Calculated properties

With MS-PBEl, we obtain for Rb2TeO2F4 (space group I4/m) (ε_[001] = -1.6%, uniaxial) a volume of 21.4 Å³/atom.